Within DFT (r2SCAN), Si on As's site in zinc-blende AlAs (F-43m) (charge -1) is found to have a radial distance R of the 4 nearest Al atoms from Si of 2.40 angstrom and a longitudinal force constant Φ$_{L}$(Si–Al) for the 4 Al atoms nearest to Si of 7.5 eV/Å².
Within DFT (PBEsol), Si on N's site in wurtzite AlN (P63mc) (charge -1) is found to have a radial distance R of the 3 nearest Al atoms from Si of 2.18 angstrom, a longitudinal force constant Φ$_{L}$(Si–Al) for the 3 Al atoms nearest to Si of 15.3 eV/Å², a separation between silicon and its 4th closest neighboring aluminum atom of 2.23 angstrom and a Si–Al stretching force constant for the 4th nearest Al atom of 12.1 eV/Å².
Si on Sb's site in AlSb (F-43m) (charge -1) was studied in DFT (PBEsol), where its radial distance R of the 4 nearest Al atoms from Si equals 2.46 angstrom and its longitudinal force constant Φ$_{L}$(Si–Al) for the 4 Al atoms nearest to Si equals 6.0 eV/Å².